[PET-OMAD-S (machine-learned potential)] tungsten ditelluride (WTe2), atomically thin sheet, biaxial in-plane strain ε = -0.5% (remark: without LO-TO splitting): top zone-centre optical mode = 246 cm^-1
[r2SCAN meta-GGA] zinc silicon nitride (ZnSiN2) (R3m, No. 160), under 15 GPa: ΔV/V_0 = -6.561 %
[r2SCAN+D3(BJ)-ATM] CuScPCl (R3m, No. 160): calculated band gap = 0.00 eV
[DFT (PBEsol)] Nb3S4 (P63/m): average DOS within approximately ±0.4 eV of the Fermi level = 0.413 states/eV per atom, VRH shear modulus G = 55.03 GPa, polycrystalline Young's modulus (Hill) = 140.2 GPa, elastic modulus C11 = 155.9 GPa, elastic modulus C12 = 49.85 GPa, elastic modulus C13 = 89.06 GPa